Simulation summary

| formula | symmetry | case | method | remark | result |
|---|---|---|---|---|---|
| CoP$_2$O$_6$ | C2/c, no. 15 | T = 600 K | r2SCAN+U | - | phonon thermal conductivity in the a direction inside one 100 nm grain 1.7 W/mK; intragranular κ$_{lat}$ along the b axis (grain size 100 nm) 1.6 W/mK; intragrain lattice thermal conductivity along c for a grain size of 100 nm 4.5 W/mK |
| MnSc2CrO6 | P21/c | - | r2SCAN+U | - | centroid of the Mn-projected phonon DOS 284 1/cm; centroid of the Sc-projected phonon DOS 272 1/cm; centroid of the Cr-projected phonon DOS 321 1/cm; centroid of the O-projected phonon DOS 448 1/cm |
| TbMo$_6$Se$_8$ | R$\bar{3}$, no. 148 | 3d core orbital of selenium, reference: 2H-NbSe2, in space group 194 | r2SCAN | - | E$_B$ referred to the Fermi level 53.76 eV; core-level shift 0.66 eV; ΔBE (initial-state contribution) 0.48 eV; final-state contribution to the core-level shift 0.18 eV |
| CsPd$_2$F$_5$ | Imma, no. 74 | T = 300 K | r2SCAN | - | κ$_{lat}$ (a axis) 0.84 W/mK; LTC along the b-axis 1.7 W/mK; phonon thermal conductivity parallel to c 1.2 W/mK |
| MnP-type PtGe | - | - | r2SCAN | - | 0 K compliance matrix element S$_{11}$ 7.32 1/TPa; 0 K compliance matrix element S$_{22}$ 7.67 1/TPa; 0 K compliance matrix element S$_{33}$ 6.94 1/TPa; 0 K compliance matrix element S$_{12}$ -3.17 1/TPa; 0 K compliance matrix element S$_{13}$ -2.30 1/TPa; 0 K compliance matrix element S$_{23}$ -2.30 1/TPa |
| double perovskite Ba$_2$CaTeO$_6$ | - | n-type conduction | r2SCAN + spin-orbit coupling | - | S (300 K, doping 1e+18 cm⁻³) -400 uV/K; S (300 K, doping 1e+19 cm⁻³) -210 uV/K; S (300 K, doping 1e+20 cm⁻³) -68 uV/K |
| Ho(CH$_3$ON)$_2$(HCO$_2$)$_3$ | C2, no. 5 | - | r2SCAN | without LO-TO splitting | top zone-centre optical mode 3549 1/cm |
| ZrSnS$_3$ | Pnma, no. 62 | - | r2SCAN+rVV10 and r2SCAN | - | frequency ω of the strongest infrared-active mode 172 1/cm; IR intensity of the most intense mode 1413 km/mol; total intensity of the IR-active modes 3111 km/mol; frequency of the highest polar LO mode 339 1/cm |